First-principles data

[ωB97M-V//ωB97X-D3(BJ)] the gas-phase dissociation BMe2(dmp)⁺ → BMe(dmp)⁺ + CH3, dmp: 3-dimethylaminopropyl (remark: not checked against measurements): dissociation energy D_0 = 0.32 eV